Simulation summary

According to r2SCAN with HSE06 band edges, a native N interstitial in Zn<sub>4</sub>P<sub>6</sub>N<sub>12</sub>S [I-43m] (in equilibrium with the phases into which the crystal would decompose) (remark: further charges may be stable) has a midgap formation energy of 4.51 eV. According to r2SCAN, the (001) surface of Fe5Co6Al [Immm] (ending in Fe2Co2 over Fe2Co2 and, on the other side, ending in FeCo2Al over Fe2Co2) has a mean specific surface energy of 2.56 J m⁻² and a half the trace of the mean surface stress tensor (tensile positive) of 2.3 N/m. At the r2SCAN+rVV10 level, ordered InTe<sub>0.5</sub>Se<sub>0.5</sub> [P-6m2] shows a shortest In–Se bond length of 2.68 angstrom, a distance between nearest indium atoms of 2.77 angstrom and a shortest In–Te bond length of 2.81 angstrom. According to r2SCAN+rVV10 with HSE06 band edges, a native Se interstitial in ordered CdSe<sub>0.5</sub>S<sub>0.5</sub> [P-4m2] has a zero-phonon line for electron capture in charge state +1 of 1.26 eV, a d<sub>FC</sub> (electron capture, initial charge state +1) of 0.40 eV, a mean phonon energy E<sub>ph</sub> for capture of an electron by the +1 charge state of 24 meV, a lower limit of the Huang-Rhys parameter for electron capture at q = +1 of 16.3, a classical electron capture barrier for charge state +1 of 0.47 eV and a peak photon energy emitted if electron capture by the +1 charge state is radiative of 0.86 eV. At the r2SCAN+rVV10 with HSE06 band edges level, a Mn dopant on a Pd site in PdSe<sub>2</sub>O<sub>5</sub> [C2/c] shows a number of unpaired electrons in the +1 charge state of 4 and a number of unpaired electrons in the 0 charge state of 5. According to r2SCAN, 15R-zinc sulfide [R3m] has a shortest Zn–S bond length of 2.33 angstrom. At the r2SCAN+rVV10 level, lanthanum diselenide (LaSe<sub>2</sub>) [P4/nmm] shows a formation energy of -2.01 eV atom⁻¹. According to r2SCAN with HSE06 band edges, a Mg-on-Ge antisite in magnesium germanium nitride (MgGeN<sub>2</sub>) [I-42d] (remark: further charges may be stable) has a number of unpaired electrons in the -1 charge state of 1 and a number of unpaired electrons in the -2 charge state of 0.00. At the r2SCAN level, the (101) surface of SrMg4Au [Pmma] (ending in half a plane of Mg over Sr) shows a vertical relaxation of surface magnesium (negative towards the centre of the slab) of -0.12 angstrom. According to r2SCAN, the (111) surface of La4MgCo [F-43m] (ending in 3 La over Mg, 3 La and 3 Co) has a vacuum work function of 2.78 eV. According to HSE06, F on S's site in CdBeS2 [I-42d] (remark: further charges may be stable) has a (+1/-1) CTL above the VBM of 2.34 eV and a (+1/-1) CTL below the CBM of 1.19 eV. According to r2SCAN, a (010) slab of tristrontium tungstate (Sr<sub>3</sub>WO<sub>6</sub>) [P2<sub>1</sub>/c] (O-terminated, with O and SrO beneath) has a vertical relaxation of surface oxygen (negative towards the centre of the slab) of -0.46 angstrom. At the HSE06 level, C on O's site next to C on O's site in alpha-Al2O3 [R-3c] (remark: C_O–C_O(+8) may not be converged; the host may rearrange around C_O–C_O(+8); a level of C_O–C_O may be missing) shows a metastable (+8/+7) CTL above the VBM of 1.30 eV and a metastable (+8/+7) CTL below the CBM of 6.81 eV. At the r2SCAN level, a (0001) slab of tellurium trioxide (TeO<sub>3</sub>) [R-3c] (terminated by half a layer of O, with Te beneath) shows a mean specific surface energy of 1.75 J m⁻², an occupied surface-state energy referenced to the valence band top of 1.70 eV and a half the trace of the mean surface stress tensor (tensile positive) of 0.2 N/m. At the r2SCAN level, a (010) slab of ZrTi<sub>2</sub>N [Cmmm] (Ti-terminated, with ZrN beneath) shows an E<sub>surf</sub> of 2.55 J m⁻². At the r2SCAN+rVV10 level, Ta<sub>2</sub>PdSe<sub>5</sub> [Cmcm] shows an energy of exfoliation of 20.6 meV/Å^2, an E<sub>exf</sub> per atom of 73 meV atom⁻¹, a work function of the layer of 5.16 eV, a vertical distance between the top and bottom atoms of a layer of 4.72 angstrom and a layer strain upon isolation from the bulk of 0.0 %. At the r2SCAN level, the (110) surface of Gd2O3 [Ia-3] (ending in Gd4O6 over GdO2, from the bulk band edges) shows an E<sub>vac</sub> − E<sub>VBM</sub> of 4.73 eV. According to r2SCAN+rVV10 with HSE06 band edges, a N dopant on a Se site in Ra<sub>2</sub>SrSe<sub>3</sub> [P-3m1] (site 1b at 0 0 0.5, in the growth that favours it most) has a midgap formation energy of 1.74 eV. According to r2SCAN+rVV10 with HSE06 band edges, a Cr dopant on a Sn site in Ag<sub>2</sub>BeSnSe<sub>4</sub> [I-4] has a ZPL position for hole capture by a center of charge -1 of 1.05 eV, a reorganization energy for hole capture by the q = -1 defect of 0.22 eV, an average phonon energy for hole capture in charge state -1 of 22 meV, a lower bound to the Huang-Rhys S factor for hole capture at a centre in charge state -1 of 9.8, a crossing-point barrier for nonradiative multiphonon hole capture by the center in charge state -1 of 0.80 eV and an emission peak energy for radiative hole capture in charge state -1 of 0.83 eV. According to r2SCAN+rVV10, a (101) slab of AgCu<sub>2</sub>SbTe<sub>4</sub> [I-42m] (Ag-terminated, with Te beneath) has a vacuum work function of 4.38 eV. According to r2SCAN, a (001) slab of orthorhombic La4310 [Cmce] (terminated by half a layer of O, with O beneath) has a vacuum work function of 5.01 eV. According to r2SCAN, Nb<sub>14</sub>S<sub>5</sub> [Pnma] has a shortest Nb–S bond length of 2.47 angstrom. According to r2SCAN with HSE06 band edges, a W dopant on a Ta site in tri-alpha-PbO2-type zinc tantalate (site 4c at 0 0.44 0.25) (remark: further charges may be stable) has a number of unpaired electrons in the +1 charge state of 0.00 and a number of unpaired electrons in the 0 charge state of 1. According to r2SCAN, a (10-10) slab of Ag<sub>2</sub>CrO<sub>2</sub> [P-3m1] (AgO-terminated, with Cr beneath) has an E<sub>surf</sub> of 1.18 J m⁻². At the r2SCAN level, the (110) surface of Nd2AlGe6 [C2/m] (ending in Ge over Nd) shows a vacuum work function of 3.74 eV. According to r2SCAN with HSE06 band edges, an Al dopant on a Zr site in MgZrN<sub>2</sub> [I4<sub>1</sub>/amd] (in the growth that favours it most) has an E<sub>form</sub> at the VBM (q = +1) of 3.10 eV, an E<sub>form</sub> at the VBM (q = 0) of 2.79 eV and an E<sub>form</sub> at the VBM (q = -1) of 2.79 eV. At the r2SCAN level, the Mg–C complex (Mg<sub>Hf</sub>–C<sub>O</sub>) in monoclinic hafnium oxide [P2<sub>1</sub>/c] shows a (+2/+1) CTL above the VBM of 2.61 eV, a (+1/0) CTL above the VBM of 2.60 eV, a (0/-2) CTL above the VBM of 2.95 eV and a (-2/-4) CTL above the VBM of 3.07 eV. According to r2SCAN with HSE06 band edges, a N vacancy in ordered In<sub>0.5</sub>Al<sub>0.5</sub>N [Pmc2<sub>1</sub>] (site 2a at 0 0.19 0.59) (remark: further charges may be stable) has a PL band width W(300 K) for electron capture by the +2 state of 0.51 eV. At the r2SCAN on a learned potential's paths level, migration of the Sc vacancy in Sc<sub>4</sub>C<sub>3</sub> [I-43d] (ion charge: 3, path: the easiest that leads in all three directions) shows a migration barrier E<sub>m</sub> for 3D percolation of 0.98 eV. At the r2SCAN level, Zr<sub>6</sub>C<sub>3</sub>N<sub>2</sub> [C2/m] shows a formation energy of -1.36 eV atom⁻¹. According to r2SCAN, the Al_Ti + Ti_Al antisite pair in LaTi<sub>2</sub>Al<sub>20</sub> [Fd-3m] (charge: 0) has an antisite pair formation energy (nearby sites) of 2.40 eV. At the r2SCAN level, the (001) surface of BiCuPdS3 [P212121] (ending in Cu over 2 S, from the bulk band edges) shows an electron affinity of 4.57 eV.